Calculated properties

Mo at the (21-31) twin boundary in hcp Ru, substituting for Ru 2.2 Å from the boundary plane, one solute atom per 0.93 nm² by DFT-r2SCAN (remark: this method missed its lab check) -> impurity segregation energy with respect to the substitutional position in bulk Ru (negative = attractive) -0.20 eV